Simulation summary

crystal; space group; system; theory; remark; result
reconstructed m-HfO2(001) (initially bare) with 2.8 per nm² of O→2 Cl substitutions; -; recoil ejection of HfCl from the surface, outward-normal kick to HfCl (3× Hf-O, 1× Hf-Cl surface bonds, Hf at −2.27 Å relative to the highest atom), 1.06 nm² cell area, 0 K, one trajectory, 12.06 eV recoil, fragment comprising the kicked atoms and ligands that remained bound to them, less any that dissociated; r²SCAN molecular dynamics; may be off, as the trajectory didn't conserve energy well; E_⊥ of the departing fragment at 238 fs 0.86 eV
AlN; -; Be substituting for Al next to Y substituting for Al, charge 0, spin 1/2, about C1 symmetry, nucleus: Be with 4 N at 1.79 to 1.83 Å, part of the defect, 1.83 Å from the atom with the most spin; HSE; -; PAW-sphere p spin population of the atom -0.003 electrons
single N atom adsorbed on Ir(111) with 1.9 preadsorbed hexafluoroacetylacetonate ligands per nm²; -; 1.61 nm² cell, hfac: hexafluoroacetylacetonate; rev-vdW-DF2; -; "q_ads (Bader) -0.73 e; adsorption-induced work function change 0.02 eV; highest harmonic wavenumber of the adsorbate 539 cm^-1"
single-layer MoS2; -; one impact of a neutral 25 eV Ne atom, 0 K slab, normal-incidence trajectory whose line lies 1.44 Å and 1.89 Å from two S atoms at the top; PBEsol molecular dynamics; "not checked against measurements; one trajectory, not a mean"; "kinetic energy of the transmitted Ne 3.17 eV; share of its energy that the transmitted Ne keeps 12.7 %"
amorphous oxide with a metal composition of In:Ga:Zn = 1:2:1; -; O atom (bonded to 2 Ga and 2 Zn at 1.84 to 2.18 Å), melt-quench model no. 8, without defects; r²SCAN; "such values missed their lab check; a learned potential made the glass; the sign means little, as η is near 1"; "¹⁷O quadrupole coupling constant (C_Q) -2.10 MHz; asymmetry η_Q of the quadrupole coupling tensor 0.98"
reaction Al(N(CH3)2)(Cp)* → Al(N(CH3)2)* + (Cp)* on Al/Cu-terminated θ-CuAl2(101); -; -; harmonic transition-state theory on r²SCAN+rVV10//rev-vdW-DF2; the same calculation in rev-vdW-DF2 missed its lab check on barriers; "log10(k_1/s⁻¹), forward step, T = 200 °C 7.6; log10(k_1/s⁻¹), forward step, T = 300 °C 8.4; log10(k_1/s⁻¹), forward step, T = 400 °C 9.0; log10 of the site-normalized backward rate constant in s⁻¹ at unit coverages, 300 °C 9.7"
O-vacancy defect near the HfO2(100) (orthorhombic)/SiO2 (amorphous) interface; -; 5.9 Å from interface 2 in a-SiO2, coordinated by 2 Si; r²SCAN; "one site in one model; the same calculation in HSE06 missed its lab check"; ε(+2/0) − E_VBM (orthorhombic HfO2) 0.77 eV
interstitial Ru in amorphous GeO2; -; charge: 0, configurational average over supercells; r²SCAN+rVV10 on r²SCAN geometries; "not checked against measurements; a learned potential made the glass; an electronic state is unsure; a lower path may be missing"; overall barrier to travel 10 Å from the most stable position 2.44 eV
wurtzite BeO; P63mc; interstitial Fe; HSE; "a lower state may be missing; not converged with the cell's size; less sure for a partly filled d or f shell; the host's gap may be too narrow; the guest may have taken a host atom's site; this method missed its lab check"; "charge-state transition level (0/-2) referenced to the VBM 8.00 eV; charge-state transition level (0/-2) under the CBM 1.56 eV"
Ba-doped tetragonal (P42/nmc) Hf0.5Zr0.5O2 with Ba on 3.12% of cation sites and compensating vacancies on 1.56% of O sites; -; epitaxially strained to the (111) plane of the polar phase at +1% biaxial strain, in its own lowest-energy orientation, single Zr16Hf15BaO63 SQS; GGA-PBEsol; "the same calculation in r2SCAN+rVV10 missed its lab check; the tetragonal cell is distorted, and is tetragonal only on average"; relative energy (polar Pca2_1 film = 0) 43.7 meV per formula unit
step Si2H6* + Br* → SiH3SiH2* + HBr* on Si-terminated Mo3Si(110) at a pre-existing Br coverage of 7.4 per nm²; -; supercell area of 1.35 nm²; rev-vdW-DF2; "this method missed its lab check on clean surfaces' barriers; the layer rearranges into a higher form than its reference, and a lower one may exist; the barrier may be too low, as DFT didn't follow the whole path; it binds differently on the clean surface"; ΔE_a,app (covered − clean), with gas-phase reference states 2.86 eV
vapor-phase ligand metathesis of VOCl3 with AlI3 giving VOCl2I and AlClI2; -; -; collision-limit rate theory on CCSD(T)//ωB97X-D3(BJ); "not checked against measurements; no saddle was found, and the real rate may be far lower"; "decadic logarithm of an upper limit on the reaction rate constant in cm³ per molecule per second at 100 °C in the high-pressure limit -9.7; decadic logarithm of an upper limit on the reaction rate constant in cm³ per molecule per second at 200 °C in the high-pressure limit -9.6; decadic logarithm of an upper limit on the reaction rate constant in cm³ per molecule per second at 300 °C in the high-pressure limit -9.6; decadic logarithm of an upper limit on the reaction rate constant in cm³ per molecule per second at 400 °C in the high-pressure limit -9.6"
amorphous In-Ga-Zn oxide (In:Ga:Zn = 3:1:2); -; "In atom (bonded to 5 O; to 6 O without the defect; 2.46 Å from the defect) at an O vacancy (charge +2; the missing O was bonded to 4 In; nearest metals In at 2.3 Å, In at 2.4 Å, In at 2.5 Å, In at 2.6 Å and Ga at 3.5 Å)"; LAK on r²SCAN geometries; "such values missed their lab check, which had only other elements; a learned potential made the glass; the sign means little, as η is near 1"; ¹¹⁵In quadrupolar coupling constant C_Q -123 MHz
an extra Re atom in amorphous Ta39Al14N47; -; relaxed from the largest voids, mean over sites; PBEsol on r²SCAN geometries; "not checked against measurements; a learned potential made the glass"; insertion energy relative to bulk Re 2.08 eV
substitutional fluorine impurity (F_O) in an amorphous oxide of In and Zn in the atomic ratio 1:5; -; former O site (4 × Zn, originally 1.93, 1.99, 2.04, 2.07 Å), E_F at CB edge, vs. 1/2 F2 and 1/2 O2; HSE; "a learned potential made the glass; not checked against measurements; one site in one model"; defect formation energy, q = +1 -1.93 eV
the reaction Si3H8* → SiH3SiHSiH3* + H* on Si-terminated TaSi2(10-12) precovered with 7.9 CH3 per nm²; -; 1.53 nm² cell; harmonic transition-state theory on r²SCAN+rVV10//rev-vdW-DF2; "the same calculation in rev-vdW-DF2 missed its lab check on clean surfaces' barriers; the surface itself rearranges; the layer rearranges into a lower form than its reference; an adsorbed state may be short-lived; it may split as it lands; the layer has a lower arrangement that the search missed; the saddle has no imaginary mode on a rigid slab; counts from the reactant's rearranged layer; the top may be too high, as its layer is in a higher form than the reactant's; the saddle is mainly another motion than the bond's breaking; further bonds break past the saddle"; "log10(k_1/s⁻¹), forward step, T = 200 °C -7.6; log10(k_1/s⁻¹), forward step, T = 300 °C -4.7; log10(k_1/s⁻¹), forward step, T = 400 °C -2.7"
a-In2O3; -; O vacancy holding one H (charge +1); r²SCAN; "not checked against measurements; a learned potential made the glass; with the core hole its sign may differ; some sites include a lasting rearrangement of the glass"; 1σ scatter of initial-state O 1s core-level binding-energy shifts over 21 sites, each averaged over the O within 4 Å of the defect, with respect to the same atoms in the defect-free structure 0.07 eV
CF4/β-Si3N4(0001) (clean surface); -; molecular adsorption, coverage 0.67 nm⁻²; rev-vdW-DF2//r²SCAN+rVV10; "not checked against measurements; the surface is metastable, as it has a lower form; at best metastable, as a reacted form is lower in r2SCAN+rVV10"; electronic adsorption energy ΔE_ads, exothermic negative -0.23 eV
post-reaction complex of the ligand exchange TaH2Br3 + AlH3 → TaH3Br2 + AlH2Br in the gas phase; -; multiplicity = 1; PBE0-D3(BJ)//ωB97X-D3(BJ); not checked against measurements; enthalpy minus the summed enthalpies of the isolated reactants, all at 298 K -173.4 kJ/mol
Al2O3(1-102) (α phase, clean surface); -; ordered monolayer of the sulfonic acid C8H18O3S (R-SO3H → RSO3* + H*, R = octyl, H* on a surface anion), molecular coverage 4.11 nm⁻², 1 per periodic cell; BEEF-vdW on rev-vdW-DF2 geometries; "this kind of calculation missed its lab check; such changes were mostly too negative"; surface-dipole contribution to the work function change on coating (vacuum-level step, no band bending) -0.95 eV
Rh; Fm-3m, No. 225; randomly distributed substitutional Pt on Rh sites, concentration of 25.0 per 100 host sites; GGA-PBEsol; -; density of states at the Fermi level 1.4 states/(eV atom)
ZnInGaO4; R3m; Cr on In's site, ordered model, neutral, 3 unpaired electrons; r²SCAN + T-matrix; "not checked against measurements; leaves out scattering by the defect's spin or reorientation; the real, disordered material conducts heat much less well"; minimum resonant phonon-scattering frequency, sharp or broad, from the phase shifts δ(ω) 4.1 THz
PbF2 bulk phase; Fm-3m; etch reaction PbF2(s) + NH3(g) → PbF2(NH3)(g); HSE06-D3(BJ)//r²SCAN+rVV10; only r2SCAN+rVV10 has a lab check's verdict; overall energy of reaction per atom etched 1.55 eV
elementary step SiH2I2* → SiH2I* + I* on the I-precovered (5.2 per nm²) Si-terminated NbSi2(10-12) surface; -; supercell area of 1.53 nm²; harmonic transition-state theory on r²SCAN+rVV10//rev-vdW-DF2; "the same calculation in rev-vdW-DF2 missed its lab check on clean surfaces' barriers; a lower path, on which other bonds change too, may exist"; common logarithm of the reaction probability per surface collision from the gas phase at 300 °C, layer blocking not included -9.7